## an O vacancy in a stack of amorphous HfO2 between TiN(111) electrodes with 5.2 more O per nm², 1.6 Å from the electrode's outer plane at interface 2, at a site bonded to 3 Hf + 3 Ti, 8.6×10¹³ per cm²
LAK results
remark: one site in one model; the oxide holds a little charge at the Fermi level; only its sign was checked against measurements
Δφbn (positive if EWF rises): -0.18 eV

## interstitial B in a stack of orthorhombic Hf0.5Zr0.5O2 between TiN(111) electrodes with 5.6 more O per nm², 1.6 Å from the electrode's outer plane at interface 1, 6.3×10¹³ per cm²
HSE06 results
remark: one site in one model; the defect moves or rebonds away from this site; another form of the defect shifts it differently; run without spin; only its sign was checked against measurements
Δφbn (positive if EWF rises): 0.15 eV